[r2SCAN] cubic Y2O3 (space group Ia-3), Cu on Y's site, charge -2, on the Y site with 6 O at 2.25 to 2.33 Å, atom: O with 1 Cu at 1.90 Å and 3 Y at 2.24 to 2.33 Å, 1.9 Å from the defect: Bader charge of O (ground state) = -1.38 e, change in the Bader charge of O (from the perfect crystal) = 0.09 e